We ran DFT-r2SCAN on PdRuSbTe$_{3}$ [Pm] (remark: −3.16 eV on another face) and found that its E$_{ads}$(OH) − E$_{ads}$(OOH) (r2SCAN) is -3.41 eV.

When Mn$_{4}$Ir$_{6}$Ga$_{3}$ [I4/mmm] is calculated with DFT-r2SCAN, the mass per unit volume is 14.35 g/cm^3, the E$_{hull}$ (compound itself excluded from the hull) is 68 meV/atom, the cohesive energy (E$_{coh}$) is 5.34 eV/atom and the N(E$_{F}$) is 0.45 per eV per atom.

When NaMgGeSe$_{3}$ [C2/m] is calculated with r2SCAN+rVV10, the formation energy from the elements is -0.99 eV/atom.

We ran DFT-r2SCAN on MgHg$_{2}$O$_{2}$ [R$\bar{3}$m] and found that its mass per unit volume is 9.63 g/cm^3, its E$_{hull}$ (compound itself excluded from the hull) is 53 meV/atom and its cohesive energy (E$_{coh}$) is 2.96 eV/atom.

We ran DFT-r2SCAN on TiW$_{2}$N$_{3}$ [R32] and found that its shear modulus G is 244 GPa and its Young's modulus E is 603 GPa.

We ran r2SCAN+U+rVV10 on Co$_{9}$Ti$_{3}$Si$_{16}$B$_{2}$O$_{50}$ [Cm] and found that its bulk modulus K is 67 GPa.

When Li$_{4}$MgZn$_{3}$N$_{4}$ [P$\bar{4}$3m] is calculated with DFT-r2SCAN, the volume per atom is 9.7 A^3/atom.

When Th$_{4}$Ge$_{3}$Bi [R$\bar{3}$m] is calculated with r2SCAN+rVV10, the shear modulus G is 49 GPa and the Young's modulus E is 125 GPa.